First-principles data

Compound	Symmetry	Case	Method	Total magnetic moment change ΔM upon vacancy formation [μ_B]
Be2CaN2	P-3m1	neutral N vacancy	DFT (r2SCAN)	0.00